Calculated properties

Within r²SCAN, BaMgF4 [Cmc2_1] is found to have an elastic tensor component C44 of 25.0 GPa, an elastic tensor component C55 of 56.1 GPa and an elastic tensor component C66 of 32.9 GPa.
Within r²SCAN, CaLa4Cu6S10 [P-1] is found to have an elastic tensor component C24 of -3.3 GPa, an elastic tensor component C25 of 6.3 GPa, an elastic tensor component C26 of 0.5 GPa, an elastic tensor component C34 of -2.4 GPa, an elastic tensor component C35 of -4.0 GPa and an elastic tensor component C36 of -6.4 GPa.
CuMoO3F2 [P2_1/m] was studied in r²SCAN, where its elastic tensor component C11 equals 186 GPa, its elastic tensor component C12 equals 48.2 GPa, its elastic tensor component C13 equals 54.6 GPa, its elastic tensor component C22 equals 87.0 GPa, its elastic tensor component C23 equals 62.1 GPa and its elastic tensor component C33 equals 144 GPa.
Within r²SCAN, Ca5ScMg6 [Immm] is found to have an elastic tensor component C11 of 62.4 GPa, an elastic tensor component C12 of 24.1 GPa, an elastic tensor component C13 of 1.5 GPa, an elastic tensor component C22 of 42.1 GPa, an elastic tensor component C23 of 23.0 GPa and an elastic tensor component C33 of 63.1 GPa.
Within r²SCAN, Dy6Mn23 [Fm-3m] is found to have an elastic tensor component C11 of 146 GPa, an elastic tensor component C12 of 29.6 GPa and an elastic tensor component C44 of 61.3 GPa.
Within r²SCAN, SrAlSbO5 [C2/c] is found to have an elastic tensor component C46 of 28.7 GPa.
Within r²SCAN, SrTi(BO3)2 [R-3] is found to have an elastic tensor component C15 of -19.6 GPa.
Mg2MnBr6 [P-31m] was studied in r2SCAN+U+rVV10, where its elastic tensor component C11 equals 62.8 GPa, its elastic tensor component C12 equals 18.3 GPa, its elastic tensor component C13 equals 7.8 GPa, its elastic tensor component C33 equals 24.5 GPa, its elastic tensor component C44 equals 5.9 GPa and its elastic tensor component C15 equals 1.6 GPa.
Within r²SCAN, Fe5Si [P-3m1] is found to have an elastic tensor component C11 of 294 GPa, an elastic tensor component C12 of 135 GPa, an elastic tensor component C13 of 87.1 GPa, an elastic tensor component C33 of 386 GPa, an elastic tensor component C44 of 51.4 GPa and an elastic tensor component C14 of -56.3 GPa.
C12H22O4Pb [P-1] was studied in r2SCAN+rVV10, where its elastic tensor component C24 equals -0.1 GPa, its elastic tensor component C25 equals -0.5 GPa, its elastic tensor component C26 equals 0.6 GPa, its elastic tensor component C34 equals -2.5 GPa, its elastic tensor component C35 equals -0.9 GPa and its elastic tensor component C36 equals -0.7 GPa.
Li2Ca3N6 [Pmma] was studied in r²SCAN, where its elastic tensor component C44 equals 50.1 GPa, its elastic tensor component C55 equals 32.0 GPa and its elastic tensor component C66 equals 29.4 GPa.
SrRhSi2 [P2_1/m] was studied in r²SCAN, where its elastic tensor component C44 equals 71.0 GPa, its elastic tensor component C55 equals 55.1 GPa, its elastic tensor component C66 equals 64.2 GPa, its elastic tensor component C15 equals -3.2 GPa, its elastic tensor component C25 equals 16.2 GPa and its elastic tensor component C35 equals -13.3 GPa.
Sb2O5 [C2/c] was studied in r²SCAN, where its elastic tensor component C11 equals 303 GPa, its elastic tensor component C12 equals 79.8 GPa, its elastic tensor component C13 equals 92.7 GPa, its elastic tensor component C22 equals 234 GPa, its elastic tensor component C23 equals 116 GPa and its elastic tensor component C33 equals 260 GPa.
Nd3NS3 [Pnma] was studied in r²SCAN, where its elastic tensor component C44 equals 42.6 GPa, its elastic tensor component C55 equals 34.4 GPa and its elastic tensor component C66 equals 27.3 GPa.
Ba2Fe3F10 [P2_1/c] was studied in r2SCAN+U, where its elastic tensor component C11 equals 75.2 GPa, its elastic tensor component C12 equals 53.1 GPa, its elastic tensor component C13 equals 55.3 GPa, its elastic tensor component C22 equals 107 GPa, its elastic tensor component C23 equals 60.2 GPa and its elastic tensor component C33 equals 104 GPa.
Bi6Ti3TeO18 [P1] was studied in r²SCAN, where its elastic tensor component C24 equals 4.6 GPa, its elastic tensor component C25 equals 2.4 GPa, its elastic tensor component C26 equals 5.8 GPa, its elastic tensor component C34 equals -0.7 GPa, its elastic tensor component C35 equals 2.0 GPa and its elastic tensor component C36 equals 2.0 GPa.